compound  system  method  remark  quadrupole coupling C_Q of ¹⁷O [MHz]
InGaZnO4 in a low-density amorphous state at 4.75 g/cm³  O atom (bonded to 2 In and 1 Ga; 3.83 Å from the defect) at interstitial H (charge +1; as a hydroxyl; nearest metals Ga at 2.4 Å, Zn at 2.6 Å, Ga at 3.2 Å, In at 3.2 Å and Ga at 3.4 Å)  LAK on r2SCAN geometries  such values missed their lab check; a learned potential made the glass; includes a lasting rearrangement of the glass  3.51